Calculated properties

[PBE] RuFe₂Pd (P4/mmm) (remark: not the ground state): volume per atom = 13.7 Å^3/atom
[PBE] BiNiO3 (R3c), +3% biaxial strain in the (11-20) plane: cell parameter along the c axis = 13.82 Å, crystallographic density Dx = 8.625 g/cm³, mean nearest-neighbour distance = 2.050 Å, d_min(Ni–first shell) = 1.958 Å, maximum first-shell Ni–neighbour separation r_max = 2.064 Å, strain perpendicular to the (11-20) plane = -2.599 %